{"compound": "B2LaPRh2", "space_group": "I4/mmm", "method": "hybrid DFT (HSE06)", "DOS near EF (about ±0.2 eV) [states/eV per atom]": 0.057, "Hill shear modulus [GPa]": 43.54, "E_VRH [GPa]": 119.3, "elastic stiffness c11 [GPa]": 298.8, "elastic stiffness c12 [GPa]": 154.9, "elastic stiffness c13 [GPa]": 80.72}
{"compound": "MnO3Pb", "space_group": "R-3", "method": "hybrid DFT (HSE06)", "remark": "doubtful: it relaxed to a cell whose proportions differ from the given one's by over 8%", "calculated smallest valence-to-conduction band gap at the same k-point [eV]": 3.619, "largest atomic spin magnetic moment [μB]": 2.714}
{"compound": "Cd2MgSTe3Zn", "space_group": "Amm2", "method": "PET-OMat-S (machine-learned potential)", "min. optical phonon freq. at Γ (imag. as negative) [1/cm]": 26.40}
{"compound": "CN2TaZr2", "space_group": "I4mm", "method": "DFT (r2SCAN)", "product of resistivity and electron mean free path along the c direction [10⁻¹⁶ Ω m²]": 24.32}